Within RPBE//rev-vdW-DF2, the reaction Ru(PhEt)(chd)* → Ru(chd)* + PhEt* on Ru(10-15) precovered with 5.9 CO per nm² (1.69 nm² cell, PhEt: ethylbenzene, chd: 1,3-cyclohexadiene) is found to have an apparent activation energy relative to the gas-phase reactant of 0.56 eV. (CH3)2NNH2* → CH3N(CH2)NH2* + H* on Mo(110) precovered with 5.3 Br/nm² (supercell area of 1.12 nm²) was studied in RPBE//rev-vdW-DF2 (remark: any barrier to entering the layer is left out), where its apparent activation energy relative to the gas-phase reactant equals 0.99 eV. dissociation of adsorbed H2O2 into 2 adsorbed OH on Ir(111) at an O precoverage of 9.7 nm⁻² (supercell area of 1.03 nm²) was studied in rev-vdW-DF2 (remark: this method missed its lab check on clean surfaces' barriers; a structure isn't fully relaxed; the layer rearranges into a higher form than its reference, and a lower one may exist; the search may have missed a lower arrangement of the layer; any barrier to entering the layer is left out), where its apparent activation energy relative to the gas-phase reactant equals -0.16 eV. Within optB88-vdW//rev-vdW-DF2, the reaction Ni(iPr-amd)2* → Ni(iPr-amd)* + iPr-amd* on Al/Ni-terminated NiAl(110) precovered with 3.0 C2H5 per nm² (1.64 nm² cell, iPr-amd: N,N'-diisopropylacetamidinate) (remark: the same calculation in rev-vdW-DF2 missed its lab check on clean surfaces' barriers; the surface itself rearranges; any barrier to entering the layer is left out; DFT didn't follow the whole path) is found to have an apparent activation energy relative to the gas-phase reactant of -1.58 eV. the reaction Rh(acac)(cod)* → Rh(cyclo[CH2CH2CHCHCH2CHCHCH])(acac)* + H* on Rh(111) precovered with 23.5 B per nm² (1.57 nm² cell, acac: acetylacetonate, cod: 1,5-cyclooctadiene) was studied in RPBE//rev-vdW-DF2 (remark: the layer has a lower arrangement that the search missed; the surface itself rearranges; the search may have missed a lower arrangement of the layer), where its apparent activation energy relative to the gas-phase reactant equals 1.81 eV. the reaction Ru(EtCp)2* → Ru(cyclo[C(CHCH3)CHCHCHCH])(EtCp)* + H* on Al-terminated RuAl(100) precovered with 13.6 H per nm² (supercell area of 1.61 nm²) was studied in RPBE//rev-vdW-DF2 (remark: any barrier to entering the layer is left out), where its apparent activation energy relative to the gas-phase reactant equals 1.35 eV. Within optB88-vdW//rev-vdW-DF2, the reaction Ni(Me-amd)2* → Ni(Me-amd)* + Me-amd* on Ni/Si-terminated NiSi(111) precovered with 5.2 Cl per nm² (1.54 nm² cell, Me-amd: N,N'-dimethylacetamidinate) (remark: the same calculation in rev-vdW-DF2 missed its lab check on clean surfaces' barriers; the saddle has no imaginary mode on a rigid slab; the surface itself rearranges; the layer rearranges into a higher form than its reference, and a lower one may exist; the search may have missed a lower arrangement of the layer) is found to have an apparent activation energy relative to the gas-phase reactant of -3.99 eV and a ΔΔE_TS (covered − clean, each vs. gas phase) of 0.76 eV.